Q: What does SevenNet-l3i5 (machine-learned potential) give for the (11-20) surface of hexagonal CoIrRu2 (space group P-6m2) (film thickness 5.3 Å)?
A: The specific surface energy is 2.96 J m-2.

Q: What does r2SCAN give for the (110) surface of tetragonal Rh4Ir (space group I4/m) (film thickness 8.5 Å)?
A: The specific surface energy is 2.80 J m-2.